SnZn2S4 (space group I-42m, no. 121), (101) surface plane by r²SCAN → ionization energy 6.61 eV
Ta5Mo4Co (space group P4/mmm) by GGA-PBEsol → bulk modulus 245 GPa
Pd2BaP4 (space group I4/mmm, no. 139) by r²SCAN → elongation of the equilibrium shape 1.28, flatness of the equilibrium shape 1, mean surface energy of the equilibrium shape 0.57 J/m², formation energy of a 5 nm particle -0.670 eV per atom, sphericity of the equilibrium shape 0.94
ScLi5O4 (space group P2/m, no. 10) by r2SCAN (on a learned potential's structures, which DFT didn't relax again where its forces were small, with any size correction from that potential's own relaxations) → migration barrier for interstitial Cu along the easiest path 0.547 eV